First-principles data

HSE06 predicts that the carbon-tantalum pair (C(O)–Ta(Zr)) in monoclinic zirconia [P21/c, No. 14] (charge 0, spin 1/2, on the O site with 4 Zr at a mean 2.21 Å, about C1 symmetry, nucleus: Zr with 6 O at 2.04 to 2.31 Å and 1 C at 2.25 Å, 2.25 Å from the atom with the most spin) (remark: not checked against measurements; this charge is never the stable one) has a quadrupolar coupling constant of ⁹¹Zr of -25.2 MHz and a η_EFG of 0.32.

PBEsol on HSE06 geometries gives the aluminum-fluorine pair (Al(Zr)–F(O)) in HfZrO4 (HZO) [Pc, No. 7] (polar orthorhombic phase, Hf and Zr in alternate (001) planes, charge +1, spin 1/2, on the O site with 2 Hf and 1 Zr at a mean 2.11 Å, about C1 symmetry, nucleus: Zr with 7 O at 2.08 to 2.26 Å, 3.6 Å from the atom with the most spin) (remark: a lower, rearranged state exists) a quadrupolar coupling constant of ⁹¹Zr of -15.5 MHz and a local spin population from Voronoi analysis of 0.000 electrons.

PBEsol on HSE06 geometries gives the nitrogen-nitrogen pair (N(O)–N(O)) in ZrSiO4 (zirconium silicate) [I41/amd, No. 141] (charge -1, spin 1/2, about C1 symmetry, nucleus: Zr with 7 O at 2.13 to 2.30 Å and 1 N at 2.16 Å, 2.16 Å from the atom with the most spin) (remark: this charge is never the stable one; the sign means little, as η is near 1) a quadrupolar coupling constant of ⁹¹Zr of -30.4 MHz.